Calculations on extra O atom at an interstitial site near the amorphous SiO2/amorphous InGaZnO4 interface (1.8 Å into the amorphous InGaZnO4 from interface 1, bonded to 1 In + 1 Si + 1 Zn at charge +2, bonded to 1 In + 1 Si + 1 Zn at charge -2) with TASK (remark: one site in one model; includes a wider rearrangement of the stack; the defect moves or rebonds away from this site; not converged with the cell's size; its depth differs with its charge; the same calculation in HSE06 missed its lab check) yield a defect level (0/-2) above EV of a-InGaZnO4 of 0.93 eV.